Calculated properties

## NiNb5 (space group Cmmm), at 15 GPa
DFT (PBEsol) results
remark: without LO-TO splitting
highest-frequency Γ mode without LO–TO splitting: 285 cm^-1

## NbCu2 (space group I4/mmm), on the lattice of NbPt2
r2SCAN meta-GGA results
remark: without LO-TO splitting
highest-frequency Γ mode without LO–TO splitting: 184 cm^-1

## SnSTe (space group F-43m)
r2SCAN meta-GGA results
remark: without LO-TO splitting
highest-frequency Γ mode without LO–TO splitting: 299 cm^-1

## ZrBi2CaO6 (space group R3), at 6 GPa
r2SCAN+D3(BJ) results
remark: without LO-TO splitting
highest-frequency Γ mode without LO–TO splitting: 680 cm^-1

## TaTl2AgO4 (space group Cm)
r2SCAN meta-GGA results
remark: without LO-TO splitting
highest-frequency Γ mode without LO–TO splitting: 829 cm^-1

## SrBa2As2 (space group P-3m1), +1.5% biaxial strain in the (0001) plane
DFT-LDA results
remark: without LO-TO splitting
highest-frequency Γ mode without LO–TO splitting: 141 cm^-1

## In2BaO4 (space group I4_1/amd)
r2SCAN meta-GGA results
remark: without LO-TO splitting
highest-frequency Γ mode without LO–TO splitting: 598 cm^-1

## GaInBa6O10 (space group I-42m), +3% biaxial strain in the (001) plane, other dimensions held
DFT (PBEsol) results
remark: without LO-TO splitting
highest-frequency Γ mode without LO–TO splitting: 596 cm^-1